Simulation summary

Task: estimate the r²SCAN result for Ti₄Mn in I4/m, no. 87.
Answer: density of states within about 0.2 eV of the Fermi level 1.114 states/eV per atom